First-principles data

Q: What does HSE06 give for Pb<sub>3</sub>Ge<sub>2</sub>Se<sub>2</sub>Te<sub>3</sub> [Imm2]?
A: The calculated smallest direct gap is 0.892 eV.

Q: What does mBJ give for Al<sub>2</sub>TeSe<sub>4</sub> [I4/m] (-1% uniaxial strain along [110])?
A: The calculated smallest direct gap is 2.178 eV.

Task: estimate the BLYP result for AlSc<sub>2</sub>N<sub>3</sub> [I4/mmm] (+2.25% uniaxial strain along [001], other dimensions held).
Answer: calculated smallest direct gap 0.576 eV

Task: estimate the r2SCAN+D3(BJ) result for ScLa<sub>2</sub>SbTe<sub>6</sub> [Cm].
Answer: calculated smallest direct gap 1.137 eV

Task: estimate the r2SCAN result for MgCdGe2As4 [I-4] (+1% uniaxial strain along [100]).
Answer: calculated smallest direct gap 0.692 eV

Q: What does BEEF-vdW give for CdCu<sub>2</sub>GeSSe<sub>3</sub> [Cm] (at 4 GPa) (remark: doubtful: the gap is so narrow that the bands may be crossed or inverted)?
A: The calculated smallest direct gap is 0.084 eV.

Q: What does HSE06 give for Na4Pt2S2TeSe [Cm]?
A: The calculated smallest direct gap is 2.316 eV and the hole mass (harmonic mean over directions) is 0.868 m_e.

Q: What does mBJ give for AgNCO [P2<sub>1</sub>/m]?
A: The calculated smallest direct gap is 4.097 eV.

Task: estimate the rev-vdW-DF2+SOC result for TiSi<sub>2</sub>C<sub>3</sub> [P3m1].
Answer: calculated smallest direct gap 1.219 eV

Q: What does r2SCANh give for Al<sub>3</sub>BN<sub>3</sub>P [P3m1] (on the lattice of Ga3BN3P)?
A: The calculated smallest direct gap is 2.092 eV.

Task: estimate the HSE06 result for MoZnN<sub>2</sub> [P6<sub>3</sub>/mmc] (-0.75% biaxial strain in the (10-10) plane).
Answer: calculated smallest direct gap 2.422 eV, energy relative to the unstrained cell 1.998 meV/atom and mean in-plane stress, positive in tension -4.447 GPa

Q: What does r2SCAN give for ZnBeS<sub>2</sub> [P-4m2] (-1.5% biaxial strain in the (001) plane)?
A: The calculated smallest direct gap is 3.694 eV.